Calculated properties

Q: What does transition-state theory on r2SCAN+rVV10 give for tricarbonyl(trimethylenemethane)ruthenium adsorbed on a full inhibitor layer of trimethoxy(phenyl)silane (bound by SiPh(OMe)3 + H* → SiC8H11O2* + CH4O; 2.1 per nm²) on amorphous SiO2 with 4.1 OH per nm² (1.45 nm² cell) (remark: not checked against measurements; one patch of a glass that a learned potential made; the slab has a lower form; with estimated vibrations)?
A: The Arrhenius activation energy of molecular desorption (250 °C) is 0.57 eV, the log10 of the prefactor of molecular desorption in s⁻¹ (250 °C) is 17.6, the log10 of the rate constant of molecular desorption in s⁻¹ (150 °C) is 10.8, the log10 of the rate constant of molecular desorption in s⁻¹ (250 °C) is 12.1 and the log10 of the rate constant of molecular desorption in s⁻¹ (350 °C) is 12.9.

Task: estimate the HSE06+rVV10 on r2SCAN+rVV10 geometries result for one Pd atom on free-standing monolayer 1H-MoSe2 with one Mo vacancy (remark: the same calculation in r2SCAN+rVV10 missed its lab check).
Answer: binding energy (at its deepest site, against the free atom, positive if bound) 6.30 eV, energy relative to the free atom (at the transition state for passing through) -6.22 eV, energy relative to an adatom on the pristine sheet (at its deepest site) -4.23 eV and energy relative to an adatom on the pristine sheet (at the transition state for passing through) -4.15 eV

Task: estimate the r2SCAN-D4/SMD//B3LYP-D4 with no outer waters result for the aqueous conversion of [La(C2H4NO2)(H2O)8]²⁺ (tricapped trigonal prismatic, singlet, ligand bound by 1 carboxyl O) to [La(C2H4NO2)(H2O)7]²⁺ (dodecahedral, singlet, ligand bound by 1 carboxyl O) (balanced by liquid water; ligand, in any protonation state: glycinate) (remark: not checked against measurements).
Answer: standard Gibbs energy change at 25 °C -5.0 kJ/mol

Task: estimate the DFT-r2SCAN result for an extra Ru atom in amorphous Si3N4 (mean over cells' lowest sites) (remark: not checked against measurements; a learned potential made the glass; the guest binds to a flaw of the glass in some cells; charge or spin leaves the guest in some cells; inside a band).
Answer: transition level above valence band (+4/+3) -0.90 eV

Task: estimate the a collision-limit estimate on ωB97M(2)//PBE0-D3(BJ) result for the gas-phase reaction InCl3(PH3) → InCl3 + PH3 (remark: not checked against measurements).
Answer: log10 of an upper bound on the high-pressure rate constant in s⁻¹ (200 °C) 9.3, log10 of an upper bound on the high-pressure rate constant in s⁻¹ (300 °C) 10.7 and log10 of an upper bound on the high-pressure rate constant in s⁻¹ (400 °C) 11.6

Task: estimate the PBE0-D3(BJ)//ωB97X-D3(BJ) result for the formation of the GaBr⁺/I⁻ ion pair in electron collisions with free GaBrI molecules (remark: not checked against measurements).
Answer: thermochemical threshold energy at 0 K 7.64 eV

Task: estimate the PBE0-D3(BJ)//ωB97X-D3(BJ) result for gaseous RuCp(SiH3)(CO)2 (name: dicarbonyl(cyclopentadienyl)(silyl)ruthenium) (remark: not checked against measurements).
Answer: vertical ionization energy 8.33 eV, adiabatic ionization energy 7.83 eV, adiabatic electron affinity 0.42 eV and anion vertical detachment energy 1.45 eV

Task: estimate the PBE0-D3(BJ) result for gaseous [AlH2(NMe2)]2.
Answer: dipole moment 0.70 D, HOMO energy -7.51 eV, computed HOMO-LUMO gap 7.16 eV, zero-point energy 514.4 kJ/mol, standard entropy at 298 K 435 J/(mol K) and harmonic wavenumber of the strongest infrared band 735 cm-1

Q: What does HSE06-D3(BJ)//r2SCAN+rVV10 give for the etch step HCl(g) → Cl (on 3 Y) + H (on 1 O) (HCl splitting its H-Cl bond, starting over Y and O) on pristine bixbyite Y2O3(111) (A_cell = 1.94 nm²) (remark: not checked against measurements)?
A: The reaction energy (from the separated reactants to the product) is -3.54 eV.

Q: What does r2SCAN+rVV10//rev-vdW-DF2 give for the bond-breaking step that turns adsorbed CH3N(CH2)CH2 into adsorbed CH3N(CH)CH2 plus hydrogen adatom on Al/Ir-terminated IrAl(110) (remark: not checked against measurements)?
A: The reaction energy (each species adsorbed separately) is -0.27 eV.

Q: What does r2SCAN+rVV10 give for one NH3 molecule in amorphous SiCN:H with a hydrogen content of 21 at.% (simulation cell Si46N32C26H28) (most stable site in a single supercell, center 0.4 Å from the nearest unperturbed host atom, shortest guest–host distance d(N–Si) = 1.86 Å, static) (remark: the glass is a bond-switching model; bonds of the glass change; for the intact gas, which may also react with the glass; counted from a lower form of the glass)?
A: The harmonic wavenumber of the guest with the glass held still (7th highest mode) is 930 cm-1, the harmonic wavenumber of the guest with the glass held still (8th highest mode) is 830 cm-1, the harmonic wavenumber of the guest with the glass held still (9th highest mode) is 500 cm-1, the harmonic wavenumber of the guest with the glass held still (10th highest mode) is 390 cm-1, the harmonic wavenumber of the guest with the glass held still (11th highest mode) is 240 cm-1 and the harmonic wavenumber of the guest with the glass held still (12th highest mode) is 190 cm-1.

Q: What does RPBE give for an individual Rh atom on an uncovered RuAl(110) substrate (remark: the same calculation in r2SCAN+rVV10 missed its lab check on metal adatoms)?
A: The adsorption energy from the free atom (negative if bound) is -4.353 eV.

Task: estimate the DFT-r2SCAN result for a Zn atom (bonded to 4 O; 3.88 Å from the defect) at an O vacancy holding two H (charge 0; as two H on metals; the missing O was bonded to 1 In and 3 Zn; nearest metals Zn at 2.1 Å, Zn at 2.1 Å, Zn at 2.3 Å, In at 2.3 Å and Zn at 3.2 Å) in In-Zn-O in the amorphous phase (In:Zn at. ratio 1:3) (remark: not checked against measurements; a learned potential made the glass; with the core hole its sign may differ).
Answer: initial-state Zn 1s binding-energy shift (relative to its element's mean in the defect-free film) -0.10 eV and initial-state Zn 1s binding-energy shift (relative to the same atom without the defect) 0.01 eV

Q: What does HSE06 on r2SCAN geometries give for an H atom (of a hydroxyl; nearest O at 0.969 and 2.08 Å; its O has Zn at 1.97 Å (which has 5 O), Zn at 2.03 Å (5 O), Zn at 2.10 Å (5 O)) at interstitial H (charge +1; as a hydroxyl; nearest metals Zn at 2.4 Å, Zn at 2.5 Å, Zn at 2.6 Å, Zn at 2.6 Å and Zn at 2.7 Å) in In-Zn-O in the amorphous phase (In:Zn at. ratio 1:5) (remark: such values missed their lab check, which had only other elements; a learned potential made the glass; includes a lasting rearrangement of the glass)?
A: The quadrupole coupling C_Q of ²H is 0.283 MHz and the field-gradient asymmetry η is 0.03.

Q: What does detailed balance with unit sticking on RPBE//rev-vdW-DF2 give for SiClI3 adsorbed on Co/Si-terminated CoSi(100) (remark: the same calculation in rev-vdW-DF2 missed its lab check on binding energies; an adsorbate has partly split)?
A: The log10 of the desorption rate constant in s⁻¹ (200 °C) is 4.7, the log10 of the desorption rate constant in s⁻¹ (300 °C) is 6.9 and the log10 of the desorption rate constant in s⁻¹ (400 °C) is 8.3.

Q: What does optB88-vdW//rev-vdW-DF2 give for the reaction cyclo[CH(SiCl)CHCHCHCH]* → (Cp)* + SiCl* on Si-terminated CoSi2(111) (remark: not checked against measurements)?
A: The reaction energy (each species adsorbed separately) is 0.23 eV.

Task: estimate the HSE06 on r2SCAN geometries result for an O atom (bonded to 1 Ga and 2 Zn; 3.28 Å from the defect) at interstitial H (charge -1; as a hydroxyl; nearest metals In at 2.4 Å, In at 2.6 Å, Zn at 2.6 Å, In at 2.6 Å and In at 3.3 Å) in amorphous In-Ga-Zn-O (In:Ga:Zn = 2:1:1) (remark: such values missed their lab check; a learned potential made the glass; it may ionize in a larger cell; metals trap two of the electrons, and in HSE06 such forms are almost never as stable as charge +1).
Answer: quadrupole coupling C_Q of ¹⁷O 5.49 MHz

Q: What does DFT-r2SCAN give for a Tc-on-Ga substitution in CuAu-I ordered GaInAs$_{2}$ [#115] (overall spin moment 1 μB when the defect charge is +1, 0 μB when it is 0)?
A: The mass-weighted displacement ΔQ between the charge states (+1/0) is 1.08 amu^½ Å and the largest displacement of an atom between the charge states (+1/0) is 0.03 Å.

Q: What does ωB97X-D3(BJ) give for gaseous RuCpH(CO)2⁻ (doublet, anion of: dicarbonyl(cyclopentadienyl)hydridoruthenium) (remark: the ion is at best metastable)?
A: The smallest C-Ru-H angle is 83 degrees, the largest C-Ru-H angle is 85 degrees and the Cp-Ru-H angle is 124 degrees.

Q: What does DFT-HSE06 give for Ir on a lattice site (IrSi) in diamond cubic silicon (charge 0, spin 1/2, about C3v symmetry, nucleus: Ir with 4 Si at 2.31 to 2.34 Å, part of the defect and with the most spin) (remark: transition-metal guests' couplings missed their lab check; much of the isotropic part may be the PAW potential's error; the PAW potential made test molecules' isotropic parts too large; the orbital term is left out, and may be large; the isotropic part lacks core polarization; in a test radical the isotropic part was over 25% off the all-electron value)?
A: The principal ¹⁹³Ir hyperfine value (smallest in size) is 38.7 MHz, the principal ¹⁹³Ir hyperfine value (middle in size) is -41.7 MHz and the principal ¹⁹³Ir hyperfine value (largest in size) is -41.7 MHz.

Q: What does HSE06 (partly with r2SCAN force constants) + T-matrix and Boltzmann transport give for an I atom occupying a C lattice site (IC) in 3C-silicon carbide (defect charge +3, carrier-phonon scattering not included) (remark: the same calculation in r2SCAN missed its lab check on dopants that give free carriers; the defect's scattering is probably a little low; may not be converged in the phonon mesh; from a small supercell, whose images affect the defect strongly)?
A: The lattice thermal conductivity at 300 K (1e17 defects/cm³) is 535 W/(m K), the lattice thermal conductivity at 300 K (1e18 defects/cm³) is 498 W/(m K), the lattice thermal conductivity at 300 K (1e19 defects/cm³) is 378 W/(m K) and the lattice thermal conductivity at 300 K (1e20 defects/cm³) is 173 W/(m K).

Task: estimate the DFT-PBEsol result for the (32-52) twin boundary in hcp Hf (remark: not checked against measurements; a lower structure may exist; the work of separation may be too high; may not be converged; may depend on the cell's size; the boundary is a wide layer).
Answer: work of separation 3.46 J/m²

Task: estimate the optB88-vdW//r2SCAN+rVV10 result for tetrakis(dimethylamido)hafnium adsorbed on a full inhibitor layer of methoxytrimethylsilane (bound by SiMe3(OMe) → SiC4H11O* + ½ H2; 2.7 per nm²), less one molecule per cell, on clean W(110) (in-plane cell area 1.48 nm²) (remark: not checked against measurements; its electronic state is in doubt).
Answer: molecular adsorption energy (negative if bound) -1.31 eV

Task: estimate the rev-vdW-DF2 result for the elementary step COH* + * → OH* + C* on Ru(10-11).
Answer: C-O distance in the transition state (breaking bond) 1.99 Å, magnitude of the transition state's imaginary frequency (rigid slab) 292 cm-1, net Bader charge on the adsorbate in the transition state -0.93 e and zero-point correction to the forward barrier -0.05 eV